Simulation summary

| Crystal | Space group | Case | measured | Functional | Remark | Energy of formation [eV per atom] |
|---|---|---|---|---|---|---|
| Hf₂V₃Os | R-3m, No. 166 | - | - | RPA@r2SCAN | - | -0.34 |
| VMoB₂ | Amm2, No. 38 | - | - | DFT (r2SCAN) | - | -0.73 |
| Ti3TaAl2N2 | P-3m1 | P-3m1 order with 17% unlike pairs | - | DFT (PBEsol) | - | -1.19 |
| PbCa2CuSi2O8 | P-3m1 | - | - | BLYP | doubtful: it includes the strain energy of another functional's geometry | -2.40 |
| YPt₇ | Fm-3m, No. 225 | - | - | PET-OMAD-S (machine-learned potential) | - | -0.49 |
| PdCoSn | P4/nmm, No. 129 | - | - | DFT (r2SCAN) | doubtful | -0.08 |
| KGeP | R3m, No. 160 | - | - | DFT (r2SCAN) | - | -0.38 |
| CIN | R3m | - | formation enthalpy 166.2 kJ/mol (298 K) | rVV10 | - | 0.31 |
| LaCrCl2F4 | I4/mmm | spins ferromagnetic | - | r2SCAN+rVV10 | - | -3.16 |
| CCl₂F₂ (dichlorodifluoromethane) | Fdd2, No. 43 | - | - | HSE06+D3(BJ) | doubtful: it includes the strain energy of another functional's geometry | -1.09 |
| Ag₂Se₃ | R-3m, No. 166 | - | - | rVV10 | - | 0.06 |
| Ga₂Al₃As₅ | Cm, No. 8 | - | - | DFT (r2SCAN) | - | -0.56 |
| SnSc₆Te₁₀ | R-3m, No. 166 | - | - | r2SCAN+D3(BJ) | - | -1.26 |
| Y2IrPd3 | R-3m | - | - | DFT (PBEsol) | - | -0.76 |
| LaSnSbO₆ | P-31m, No. 162 | - | - | DFT (r2SCAN) | - | -2.37 |
| AsSb | C2/m, No. 12 | - | - | r2SCAN+rVV10 | - | 0.01 |
| La₂GeBr₂ | R-3m, No. 166 | - | - | r2SCAN+D3(BJ) | - | -1.86 |
| Ru₂Co₅ | R-3m, No. 166 | - | - | DFT (PBEsol) | - | 0.14 |
| PdV₂Te₆ | C2/m, No. 12 | - | - | DFT-LDA | doubtful: it includes the strain energy of another functional's geometry | -0.29 |
| HfTa₄ | Fmmm, No. 69 | - | - | SevenNet-0 (machine-learned potential) | - | 0.04 |
| Al₃B₅N₅As₃ | P3m1, No. 156 | - | - | PET-MAD-S 1.6 (machine-learned potential) | doubtful: it includes the strain energy of another functional's geometry | -0.09 |
| Mg₃ZnSeS₂Te | Fmm2, No. 42 | - | - | DFT (r2SCAN) | - | -1.28 |
| Sr₂HfZrP₄ | P-1, No. 2 | - | - | DFT (PBEsol) | - | -1.09 |
| La₂CuSn₆ | Amm2, No. 38 | - | - | DFT (PBEsol) | - | -0.55 |
| Ag2CdSiSe4 | I-42m | - | - | DFT (PBEsol) | - | -0.31 |
| La₂ScAlSe₆ | Fm-3m, No. 225 | - | - | DFT (r2SCAN) | - | -1.59 |
| YZrGe | I4/mmm | - | - | PET-MAD-S 1.6 (machine-learned potential) | - | -0.82 |
| Sc4P3S | Cmmm | - | - | BEEF-vdW | - | -1.66 |
| Co₂PtCu | Pmmm, No. 47 | - | - | PET-OMat-S (machine-learned potential) | - | 0.03 |
| Sb₂Te₃ (antimony telluride) | Fdd2, No. 43 | - | Sb2Te3 (rhombohedral, R-3m): formation enthalpy -56.5 kJ/mol (298 K) | DFT (r2SCAN) | doubtful: it includes the strain energy of another functional's geometry | -0.02 |
| LaYCu₄Si₄ | Cmmm, No. 65 | - | - | PET-OMat-S (machine-learned potential) | - | -0.59 |
| AgCuSnTe₃ | P2₁/m, No. 11 | - | - | SevenNet-l3i5 (machine-learned potential) | - | -0.09 |